With r2SCAN+U, we obtain for delafossite CuCoO2 [R-3m] a highest vibration at Γ, without the longitudinal shift of 741 cm⁻¹, a frequency of the strongest infrared line of 618 cm⁻¹, a share of the strongest infrared line in the strength of all of 83 %, a strength of the strongest infrared line of 1154 km/mol per formula unit and a strength per volume of all the infrared lines of 35.53 km/mol per Å³.
Calculations on rosiaite-type calcium metaantimonate with r2SCAN meta-GGA yield a highest vibration at Γ, without the longitudinal shift of 665 cm⁻¹, a scattering efficiency of the strongest Raman line between 700 and 1400 cm⁻¹ of 0.0 10⁻⁹ per cm and steradian and a scattering efficiency of all the Raman lines between 700 and 1400 cm⁻¹, longitudinal ones aside of 0.0 10⁻⁹ per cm and steradian.
With r2SCAN meta-GGA, we obtain for hexagonal B4 Dy1 Zr1 [P6/mmm] a highest vibration at Γ, without the longitudinal shift of 736 cm⁻¹, a lowest optical vibration of 167 cm⁻¹ and a root-mean-square frequency of the vibrations of 462 cm⁻¹.
With r2SCAN meta-GGA, we obtain for cubic H1 In1 Rh3 [Pm-3m] a highest vibration at Γ, without the longitudinal shift of 542 cm⁻¹, a lowest optical vibration of 133 cm⁻¹ and a frequency of H in step with its own copies of 531 cm⁻¹.
Calculations on RbLiCoH5 [Pmmm] with r2SCAN meta-GGA yield a highest vibration at Γ, without the longitudinal shift of 1855 cm⁻¹.
With r2SCAN meta-GGA, we obtain for Li2CaBeN2 [P-421m] a highest vibration at Γ, without the longitudinal shift of 1247 cm⁻¹, a frequency of the strongest infrared line of 1247 cm⁻¹, a share of the strongest infrared line in the strength of all of 29 %, a strength of the strongest infrared line of 1187 km/mol per formula unit and a strength per volume of all the infrared lines of 56.22 km/mol per Å³.
With r2SCAN meta-GGA, we obtain for LaAu5 [F-43m] a highest vibration at Γ, without the longitudinal shift of 204 cm⁻¹, a lowest optical vibration of 33 cm⁻¹ and a frequency of La in step with its own copies of 95 cm⁻¹.
Calculations on CaHg2Ge2 [I4/mmm] with r2SCAN meta-GGA yield a highest vibration at Γ, without the longitudinal shift of 254 cm⁻¹ and a lowest optical vibration of -25 cm⁻¹.
With r2SCAN meta-GGA, we obtain for LuIr3Si2 [P6/mmm] a highest vibration at Γ, without the longitudinal shift of 473 cm⁻¹, a lowest optical vibration of 8 cm⁻¹ and a frequency of Lu in step with its own copies of 64 cm⁻¹.
Calculations on scheelite-type thorium orthogermanate with r2SCAN+rVV10 yield a highest vibration at Γ, without the longitudinal shift of 779 cm⁻¹, a strongest Raman line between 120 and 400 cm⁻¹ of 330 cm⁻¹, a scattering efficiency of the strongest Raman line between 120 and 400 cm⁻¹ of 96.0 10⁻⁹ per cm and steradian, a scattering efficiency of all the Raman lines between 120 and 400 cm⁻¹, longitudinal ones aside of 190.9 10⁻⁹ per cm and steradian and a share of the strongest Raman line between 120 and 400 cm⁻¹ in the spectrum's area of 21 %.
With r2SCAN meta-GGA, we obtain for Li2MgSi [P-6m2] a highest vibration at Γ, without the longitudinal shift of 434 cm⁻¹, a lowest optical vibration of 120 cm⁻¹ and a root-mean-square frequency of the vibrations of 284 cm⁻¹.
With r2SCAN+rVV10, we obtain for trigonal F6 Ti1 Tl2 [P-3m1] a highest vibration at Γ, without the longitudinal shift of 594 cm⁻¹, a strongest Raman line between 120 and 400 cm⁻¹ of 261 cm⁻¹, a scattering efficiency of the strongest Raman line between 120 and 400 cm⁻¹ of 142.1 10⁻⁹ per cm and steradian, a scattering efficiency of all the Raman lines between 120 and 400 cm⁻¹, longitudinal ones aside of 160.4 10⁻⁹ per cm and steradian and a share of the strongest Raman line between 120 and 400 cm⁻¹ in the spectrum's area of 41 %.
With r2SCAN+rVV10, we obtain for trigonal F6 Mg1 Pb2 [P-3m1] a highest vibration at Γ, without the longitudinal shift of 473 cm⁻¹.
With r2SCAN meta-GGA, we obtain for hexagonal Li4 Pt1 Sr1 [P6/mmm] a highest vibration at Γ, without the longitudinal shift of 459 cm⁻¹, a lowest optical vibration of 53 cm⁻¹ and a frequency of Sr in step with its own copies of 76 cm⁻¹.
Calculations on orthorhombic B4 Lu1 Re1 [Cmmm] with r2SCAN meta-GGA yield a highest vibration at Γ, without the longitudinal shift of 938 cm⁻¹, a lowest optical vibration of 116 cm⁻¹ and a root-mean-square frequency of the vibrations of 533 cm⁻¹.
With r2SCAN meta-GGA, we obtain for NaLuHg2O4 [C2/c] a highest vibration at Γ, without the longitudinal shift of 685 cm⁻¹, a frequency of the strongest Raman line of 685 cm⁻¹, a scattering efficiency of the strongest Raman line above 50 cm⁻¹ of 987.5 10⁻⁹ per cm and steradian, a scattering efficiency of all the Raman lines above 50 cm⁻¹, longitudinal ones aside of 1657.8 10⁻⁹ per cm and steradian and a share of the strongest Raman line in the area of all above 50 cm⁻¹, longitudinal ones aside of 60 %.